Computed values

According to rev-vdW-DF2, Nb in place of one Ta atom 0.8 Å below the Si-terminated TaSi2(10-12) surface (remark: this method missed its lab check on pure metals) has a ΔE_sub (Nb from Nb(s), Ta to Ta(s)) of -0.29 eV and an E_segr from a like site at 4.2 Å depth to this site (negative if exothermic) of -0.06 eV.